We ran r2SCAN-D4//ωB97X-D3(BJ) on the gas-phase dissociative ionization e⁻ + BMe3(SMe2) → BMe2(SMe2) + CH3⁺ + 2 e⁻ (remark: not checked against measurements) and found that its thermodynamic threshold energy at 0 K is 13.50 eV.

We ran PBEsol ΔSCF on HSE06 geometries on a Si atom (bonded to 1 O at 1.81 Å and 2 Si at 2.33 Å; 0.0 Å from the defect's centre; 0.6 Å into the Si from the interface) at a Si dangling bond (backed by two Si and one O) (charge -1; 0.6 Å into the Si from the interface) in a stack of Si(001) with an overlayer of Al2O3 (remark: atoms' shifts narrowly missed their lab check; one small model of the interface; the frozen core made Si's shifts 12% too large in test molecules) and found that its silicon 2p core-electron binding energy relative to its average inside the Si with the defect absent is -0.08 eV, its initial-state contribution to the Si 2p core-level shift relative to the mean line position inside the defect-free Si is -0.34 eV and its ΔBE(Si 2p), final-state term, w.r.t. mean line inside defect-free Si is 0.26 eV.

When an Al atom (in C4H10Al; bonded to 2 C, and to O of the surface) of reacted AlEt3 (split into C4H11AlO (with OH from the slab, with no bond to the surface) and C2H5 (on Si)) on Si0.5Ge0.5(100) passivated with OH on the Si end and H on the Ge end of every dimer, switching sides from one dimer to the next in the row (surface concentration Γ = 0.82 nm⁻²) is calculated with PBEsol ΔSCF on r2SCAN+rVV10 geometries (remark: its lab check passed, but had no case like this; one random arrangement of the alloy; its calibration, in a metal, may not carry over; other products may be lower), the Al 2p3/2 binding energy (referenced to the vacuum level of the adsorbate-free surface, calibrated to one measured line) is 78.34 eV.

When an added S atom (bonded to 2 Si at 2.15 to 2.18 Å with an angle of 89°; 0.7 Å into the amorphous SiO2 from the interface) at a Si dangling bond (backed by three Si, a model of the Pb1 centre) with added S (charge +1; at the interface) in a stack of Si(001) with an overlayer of SiO2 is calculated with r2SCAN ΔSCF on HSE06 geometries (remark: atoms' shifts narrowly missed their lab check; one small model of the interface), the Si-VBM-referenced S 2p3/2 binding energy E_b with single-line calibration to experiment is 161.80 eV.

We ran PBEsol ΔSCF on r2SCAN+rVV10 geometries on an N atom (in C8H21N2Si; bonded to H, C and Si, and to Cu of the surface) of reacted SiH2(NHtBu)2 (split into C8H21N2Si (on Cu and O) and OH (with O from the slab, with no bond to the surface)) on clean Cu2O(111) surface (surface concentration Γ = 0.81 nm⁻²) (remark: its lab check passed, but had no case like this; another termination may be more stable; the surface is metastable, as it has a lower form; includes a rearrangement of the slab; other products may be lower) and found that its N 1s binding energy (referenced to the vacuum level of the adsorbate-free surface, calibrated to one measured line) is 404.59 eV.

We ran HSE06 on r2SCAN geometries on an O atom (bonded to 3 In; 3.34 Å from the defect) at interstitial H (charge +1; as a hydroxyl; nearest metals In at 2.6 Å, In at 2.7 Å, In at 2.8 Å, In at 2.9 Å and In at 3.0 Å) in amorphous In-Zn-O with In:Zn = 5:1 (remark: such values missed their lab check; a learned potential made the glass) and found that its electric quadrupole coupling constant C_Q of the O-17 nucleus is 5.93 MHz.

We ran r2SCAN+rVV10//rev-vdW-DF2 on Ir(MeCp)(chd) adsorbed on Ir(211) precovered with 7.7 CO per nm² (1.82 nm² cell, chd: 1,3-cyclohexadiene) (remark: the same calculation in rev-vdW-DF2 missed its lab check on clean surfaces; an adsorbate's ring lies on the surface, and has nearly left its metal; an adsorbed state may be short-lived) and found that its change in adsorbate binding energy from the clean surface (positive = weakened, negative = strengthened) is 3.22 eV.

We ran r2SCAN+rVV10 on a 3-atom Sb cluster on Ru(0001), with a quarter layer of O in hcp hollows (2×2) (unreacted with the surface) (remark: this method missed its lab check; the slab's magnetism may be an artefact) and found that its E(heaped or upright) − E(flat-lying) is 2.61 eV.

When the point defect La_C in 4H-silicon carbide [P63mc] (4H structure, La displaced from the hexagonal carbon site on relaxation, defect charge -1) is calculated with PBEsol (partly with r2SCAN force constants) + T-matrix (remark: not checked against measurements; the defect's scattering is probably a little low; a charged defect's resonance can depend on the cell's size; from a small supercell, whose images affect the defect strongly), the f_res,min from the phonon scattering phase shifts, sharp or broad resonance is 3.1 THz.

We ran r2SCAN on r2SCAN+rVV10 geometries on a Cl atom (in Cl3HW; bonded to W; Cl-W 2.27 Å) of the adsorbed product of the step O-WCl4* + AlHMe2 → O-WHCl3* + AlMe2Cl (earlier: WCl5 binds at O-H and loses Cl as HCl) on α-cristobalite SiO2(101) with 4.9 single silanols per nm² (coverage 0.61 per nm²) (remark: the product may have lower forms; less sure, as electrons probably drifted into a level that the hole pulls down) and found that its Cl Bader charge (core-hole state, incl. hole charge) is 0.12 e and its adsorbate's uptake of Bader electrons in response to core ionisation (overstates the charge transfer) is 0.22.

We ran PBEsol on the band of the symmetric As-H stretch of AsH2 bonded to Si (one mode per cell) at the reacting site after the step AsH3(g) → AsH2* + H* (at an adatom and the nearest rest atom (bare Si and bare Si)) on adsorbate-free Si(111)-2×2 surface with adatoms (in-plane cell area of 1.5 nm²) (remark: not checked against measurements; the product may have lower forms) and found that its IR intensity per cell with the field normal to the surface is 1.1 km/mol.

We ran r2SCAN on an In atom (bonded to 6 O; 3.58 Å from the defect) at an O vacancy holding one H (charge -1; as H on metal; the missing O was bonded to 3 In and 1 Ga; nearest metals Ga at 1.7 Å, In at 1.9 Å, In at 2.4 Å, In at 2.5 Å and In at 3.6 Å) in amorphous In-Ga-O with In:Ga = 3:1 (remark: not checked against measurements; a learned potential made the glass; it may ionize in a larger cell; metals trap two of the electrons, and in HSE06 such forms are almost never as stable as charge +1; without the cell's charged background, about 0.2 eV higher per unit of positive charge; with the core hole its sign may differ) and found that its In 1s BE shift (initial state only) vs. mean In BE of the defect-free film is 0.15 eV and its initial-state In 1s core-level shift (CLS) from the same atom's binding energy in the pristine structure is 0.07 eV.

When SiH3N(CH3)2 adsorbed on a silicon-terminated TaSi2(10-12) slab precovered with 7.9 chlorine atoms per nm² (in-plane cell area 1.53 nm²) is calculated with optB88-vdW//rev-vdW-DF2 (remark: the same calculation in rev-vdW-DF2 missed its lab check on clean surfaces; the surface itself rearranges; the layer rearranges into a higher form than its reference, and a lower one may exist; an adsorbed state may be short-lived; it may split as it lands; the layer has a lower arrangement that the search missed; may include a further rebuilding of the surface), the chemisorption or physisorption energy (negative if bound) is -0.60 eV and the change in adsorbate binding energy from the clean surface (positive = weakened, negative = strengthened) is 0.88 eV.

We ran HSE06 on the point defect S_O in ZnO (zinc(II) oxide) (net spin moment: 0 μB for charge +2, 1 μB for charge +1) (remark: one charge is never the lowest (negative U); one vibration describes it poorly; such values missed their lab check) and found that its effective vibrational energy ħΩ of the charge +2 state along the +2/+1 configuration coordinate is 51 meV and its effective vibrational energy ħΩ of the charge +1 state along the +2/+1 configuration coordinate is 32 meV.

We ran r2SCAN on interstitial B at the (110) twin boundary in MnP-type NiSi (one solute atom per 0.68 nm²) (remark: not checked against measurements) and found that its ΔE_seg for the preferred segregation site, vs an interstitial site in bulk NiSi (<0 = bound) is -0.56 eV.

We ran HSE06 on r2SCAN geometries on an O atom (bonded to 2 In, 1 Ga and 1 Zn at 1.84 to 2.22 Å) in amorphous phase of In-Ga-Zn-O with 5:1:6 cation stoichiometry (pristine, quenched model 6) (remark: such values missed their lab check; a learned potential made the glass) and found that its electric quadrupole coupling constant C_Q of the O-17 nucleus is -3.38 MHz.